DFT results

the reaction CH2OH* → CH2* + OH* on Si-terminated NbSi2(10-12); rev-vdW-DF2 (remark: not checked against measurements); reaction energy (each species adsorbed separately) -1.45 eV
CH₃CO(a) → CH₃(a) + CO(a) on the rhodium (111) surface; optB88-vdW//rev-vdW-DF2 (remark: not checked against measurements); reaction energy (each species adsorbed separately) -0.30 eV
clean molybdenum (110) surface, reaction ZnEt2 → ZnC2H5* + C2H5* (ZnEt2 = diethylzinc), 1.12 nm² supercell; r2SCAN+rVV10 (remark: not checked against measurements); reaction energy (from the separated reactants to the adsorbed products) -2.76 eV
a-SiO₂ surface, OH coverage 4.1 nm⁻², reaction O-SiH(NMe2)2* → O-SiH2(NMe2)* + MeN=CH2 (β-hydride elimination; following O-H* + SiH(NMe2)3 → O-SiH(NMe2)2* + HNMe2; the grafted Si is bonded to one O of the surface), 1.45 nm² surface cell; rev-vdW-DF2//r2SCAN+rVV10 (remark: not checked against measurements; one patch of a glass that a learned potential made); reaction energy (to the separated products) 2.20 eV; reaction energy (to the separated products, at the best site found) 1.94 eV; reaction energy (to the adsorbed products, before desorption) 1.45 eV; desorption energy of the gaseous product 0.75 eV
otherwise H-covered Si(110), reaction SiCl2(g) → SiCl2* (addition to dangling bonds; the Si atom bridges the two sites) at two bonded surface atoms (bare Si and bare Si), 1.25 nm² cell; HSE06-D3(BJ)//r2SCAN+rVV10 with a CCSD(T) cluster correction (remark: not checked against measurements); reaction energy (from the separated reactants to the product) -2.22 eV
clean tungsten (110) surface, reaction AlCl3 → AlCl2* + Cl*, 1.13 nm² supercell; optB88-vdW//r2SCAN+rVV10 (remark: not checked against measurements); reaction energy (from the separated reactants to the adsorbed products, with the surface annealed) -2.68 eV
surface step NH₃* + Cl* ⟶ NH₂* + HCl* on RuAl(100) terminated by Al; optB88-vdW//rev-vdW-DF2 (remark: not checked against measurements); reaction energy (each species adsorbed separately) 1.47 eV
Ru(0001) with 1.0 F/nm² on the terrace, etch step *RuO2F + *F → RuO2F2(g) (the Ru is an adatom, and takes F from the terrace), 1.01 nm² surface cell; RPBE//r2SCAN+rVV10 (remark: not checked against measurements); reaction energy (to the separated products) 3.24 eV
amorphous TiO₂ with 4.1×10¹⁴ OH/cm², reaction O-H* + Ru(tmm)(CO)3 → O-Ru(CO)3(tmm·H)* (Ru(tmm)(CO)3 = tricarbonyl(trimethylenemethane)ruthenium) at a full inhibitor layer of aniline (bound by aniline + OH* → C6H6N* + H2O; 2.7 per nm²), 1.46 nm² supercell; r2SCAN+rVV10 (remark: not checked against measurements; one patch of a glass that a learned potential made; other bonds change too); reaction energy (from the separated reactants to the adsorbed products) -1.20 eV
reaction Al(CH3CH(CH2)CH3)2(Cp)* → Al(CH3CH(CH2)CH3)2* + (Cp)* on Al-terminated θ-CuAl2(001); RPBE//rev-vdW-DF2 (remark: this method puts whole depositions too far uphill); reaction energy (each species adsorbed separately) -0.65 eV
surface reaction SiHCl₂* → SiHCl* + Cl* on the Si-terminated PtSi(011) surface (axes b < a < c); rev-vdW-DF2 (remark: not checked against measurements); reaction energy (each species adsorbed separately) -0.33 eV
amorphous Al2O3 with 7.2 OH per nm², reaction O-H* + Mo(NtBu)2(NMe2)2 → O-Mo(NtBu)2(NMe2)* + HNMe2 (Mo(NtBu)2(NMe2)2 = bis(tert-butylimido)bis(dimethylamido)molybdenum) at a full inhibitor layer of bis(dimethylamino)dimethylsilane (bound by SiMe2(NMe2)2 + H* → SiC4H12N* + C2H7N; 1.8 per nm²), 1.11 nm² cell; rev-vdW-DF2//r2SCAN+rVV10 (remark: not checked against measurements; one patch of a glass that a learned potential made; the separated products may be too high; the slab has a lower form); reaction energy (from the separated reactants to the separated products) 0.45 eV
bond cleavage in Mo(NH₂)F₃* yielding Mo(NH₂)F₂* and F* on the Mo/N-terminated (001) facet of β-phase Mo₂N; RPBE//rev-vdW-DF2 (remark: this method puts whole depositions too far uphill); reaction energy (each species adsorbed separately) 0.22 eV
β-Si₃N₄(0001) with 6.0 OH/nm² and 6.0 NH/nm², reaction O-H* + Hf(NMe2)4 → O-Hf(NMe2)3* + HNMe2 (Hf(NMe2)4 = tetrakis(dimethylamido)hafnium) at a full inhibitor layer of bis(dimethylamino)dimethylsilane (bound by SiMe2(NMe2)2 + H* → SiC4H12N* + C2H7N; 2.0 per nm²), less one molecule per cell,, 1.50 nm² supercell; rev-vdW-DF2//r2SCAN+rVV10 (remark: not checked against measurements; the separated products may be too high; the slab has a lower form); reaction energy (from the separated reactants to the separated products) -1.48 eV
the reaction CH3N* → CH2N* + H* on Al-terminated γ-TiAl(110); rev-vdW-DF2 (remark: not checked against measurements); reaction energy (each species adsorbed separately) -0.18 eV
Sc(CH₃CH(CH₂)CH₃)Br₂(ad) → ScBr₂(ad) + CH₃CH(CH₂)CH₃(ad) on Al₃Sc(111) (Al/Sc termination); rev-vdW-DF2 (remark: this method puts whole depositions too far uphill); reaction energy (each species adsorbed separately) 0.17 eV
surface reaction CHCHCC(C)O(ads) + O(ads) → CCHCC(C)O(ads) + OH(ads) on Ir(211); optB88-vdW//rev-vdW-DF2 (remark: not checked against measurements); reaction energy (each species adsorbed separately) 0.39 eV
the reaction SiCl3OCH(CH2N(CH3)2)(CH3)* → dmap* + SiCl3* on Si-terminated NiSi2(111), dmap: 1-dimethylamino-2-propoxide; optB88-vdW//rev-vdW-DF2 (remark: not checked against measurements); reaction energy (each species adsorbed separately) -0.71 eV
SiH₂CH₂CHCH₂(ads) → SiHCH₂CHCH₂(ads) + H(ads) on Si-terminated CoSi₂(111); rev-vdW-DF2 (remark: not checked against measurements); reaction energy (each species adsorbed separately) -0.22 eV
reaction Ti(N(CH3)2)4* + H* → Ti(N(CH3)2)3* + HN(CH3)2* on Si-terminated C49-TiSi2(021) (axes a < c < b); RPBE//rev-vdW-DF2 (remark: this method puts whole depositions too far uphill); reaction energy (each species adsorbed separately) -0.97 eV
CH₃CH(CH₂)NC(CH₃)NCH(CH₃)CH₃(a) → CH₃CH(CH)NC(CH₃)NCH(CH₃)CH₃(a) + H(a) on CoAl(110)-Al/Co; r2SCAN+rVV10//rev-vdW-DF2 (remark: not checked against measurements; the program warned about an electronic state; the slab's lower magnetic state isn't used); reaction energy (each species adsorbed separately) -0.18 eV
otherwise clean Si(001)-2×1, reaction Br* + H* → HBr(g) (recombinative desorption) at neighbouring atoms of two dimers in one row (Si-Br and Ge-H), 2.36 nm² cell; rev-vdW-DF2//r2SCAN+rVV10 (remark: not checked against measurements; a state with two lone dangling bonds may have a lower, spin-polarized form); reaction energy (to the separated products) 1.92 eV
CH₃NH(a) → CH₃N(a) + H(a) on NiSi(111)-Ni/Si; RPBE//rev-vdW-DF2 (remark: not checked against measurements); reaction energy (each species adsorbed separately) -0.09 eV
the reaction CHNH* → CNH* + H* on N-terminated ε-TaN(10-11); r2SCAN+rVV10//rev-vdW-DF2 (remark: not checked against measurements); reaction energy (each species adsorbed separately) 0.26 eV